27H-SiC (space group P3m1), +0.5% uniaxial strain along [11-20]; GGA-PBEsol; theoretical direct gap Eg,dir 2.953 eV [measured: unstrained SiC (3C, F-43m): smallest direct gap 6.0 eV (298 K)]
In3Cs (space group I-4m2), -1.5% uniaxial strain along [001]; HSE; theoretical direct gap Eg,dir 0.433 eV; strain energy Es 1.473 meV per atom; uniaxial stress (tension positive) -0.832 GPa
ZrTlAg3S4 (space group P-43m); rMGGAC; theoretical direct gap Eg,dir 2.987 eV
C16H4Cl4N4 (space group P-1), at 1 GPa; HSE06+D3; theoretical direct gap Eg,dir 2.354 eV
TiFr2H6 (space group P-3m1), on the lattice of Fr2HfH6; RS-DDH; theoretical direct gap Eg,dir 3.847 eV
CuBaSeF (space group P4/nmm), on the lattice of BaCuTeF; LDA; theoretical direct gap Eg,dir 1.107 eV [measured: CuBaSeF (P4/nmm): band gap 3.0 eV (298 K, bulk sample, undoped)]
Sn3TiS7Se (space group R3m), +2% uniaxial strain along [0001], other dimensions held; HSE; theoretical direct gap Eg,dir 1.443 eV; strain energy Es 2.471 meV per atom; uniaxial stress (tension positive) 1.871 GPa
TlLiBr2Cl2 (space group Cm); r²SCAN; theoretical direct gap Eg,dir 1.974 eV
Pb2HfMgO6 (space group F-43m); HSE; theoretical direct gap Eg,dir 2.681 eV; median optical transition energy 8.089 eV
Hf2SiGeO8 (space group Pmma); HSE (remark: doubtful: two programs disagree under PBEsol); theoretical direct gap Eg,dir 3.537 eV
Sn3Ge2Si7 (space group Cm); r²SCAN (remark: doubtful: the gap is so narrow that the bands may be crossed or inverted); theoretical direct gap Eg,dir 0.175 eV
C8H8N18O8 (space group P-1), -1% biaxial strain in the (001) plane; HSE06+D3; theoretical direct gap Eg,dir 2.977 eV; mh* (harmonic average over directions) 5.188 m_e; strain energy Es 0.486 meV per atom; mean in-plane stress σ∥ (positive = tensile) -0.412 GPa
TiTlLiF6 (space group P312), +3% biaxial strain in the (0001) plane; HSE; theoretical direct gap Eg,dir 5.174 eV; strain energy Es 3.661 meV per atom; mean in-plane stress σ∥ (positive = tensile) 1.501 GPa
SnAl2PbO6 (space group Amm2); r²SCAN; theoretical direct gap Eg,dir 2.011 eV
Sc4PbBaO8 (space group F-43m); evGW0@r2SCAN; theoretical direct gap Eg,dir 4.317 eV
MgO; HSE; theoretical direct gap Eg,dir 6.562 eV [measured: band gap 7.7 eV (rock salt)]
Sr2OTe (space group P4/nmm), at 2 GPa; GW (G0W0 from PBEsol); theoretical direct gap Eg,dir 3.060 eV; median optical transition energy 6.960 eV
PbSr3O4 (space group Pm-3m); HSE; theoretical direct gap Eg,dir 2.178 eV; mh* (harmonic average over directions) 0.176 m_e
Pb2SiO4 (space group Pnma), at 7.5 GPa; DD-RSH-CAM; theoretical direct gap Eg,dir 4.825 eV
Hg4Pb2SSe5 (space group P3m1); GGA-PBEsol; theoretical direct gap Eg,dir 0.302 eV
Ruddlesden-Popper Sr2TiO4 (space group I4/mmm); GW (G0W0 from PBE); theoretical direct gap Eg,dir 4.014 eV
SnSiGeO6 (space group P1), +1.6% biaxial strain in the (010) plane; r²SCAN; theoretical direct gap Eg,dir 3.761 eV
C8H6N2O2Te4 (space group P-1), +2% biaxial strain in the (010) plane, other dimensions held; HSEsol (remark: doubtful: the k-mesh, or the interpolation on it, may be too coarse); theoretical direct gap Eg,dir 0.363 eV
Hg2Cd2S3Se (space group Pm), -1.5% biaxial strain in the (010) plane; HSE; theoretical direct gap Eg,dir 1.014 eV; strain energy Es 3.471 meV per atom; mean in-plane stress σ∥ (positive = tensile) -1.320 GPa